DFT results

[r²SCAN + defect scattering theory] Al3Zr [I4/mmm], Cl on Al's site, the 4c Al site, D023 structure (remark: not checked against measurements): direction-averaged residual resistivity per atomic percent in the dilute limit = 33.2 μΩ cm per at.%, dilute-limit defect resistivity per at.% for current along a = 20.4 μΩ cm per at.%, c-axis residual resistivity per atomic percent in the dilute limit = 58.9 μΩ cm per at.%